DFT results

Ga4Cd3PtSr2 (P-4m2) was studied in HISS, where its average volume per atom equals 23.0 Å^3/atom.

MoMnP2 (P63/mmc) was studied in PET-OMat-S (machine-learned potential), where its bulk modulus K equals 168 GPa.

HfV3Cd2C2 (P3m1) was studied in PBEsol, where its average volume per atom equals 14.0 Å^3/atom.

CoBa4 (Pm-3m) was studied in HSE06, where its average volume per atom equals 48.3 Å^3/atom.

Within PBEsol, Sn4HgS2Te3 (I4/mmm) is found to have an average volume per atom of 27.9 Å^3/atom.

Within vdW-DF-cx, ramsdellite titanium dioxide (+3% axial strain in the [010] direction) is found to have a calculated bandgap energy of 2.47 eV. Experiment gives unstrained TiO2 (tetragonal) a band gap of 3.05 eV.

Within TPSS, Ni3Ba (R-3m) ((0001)-plane biaxial strain: +3%) is found to have a calculated bandgap energy of 0.00 eV.

GaInTi2 (P4/mmm) was studied in vdW-DF2, where its average volume per atom equals 18.7 Å^3/atom.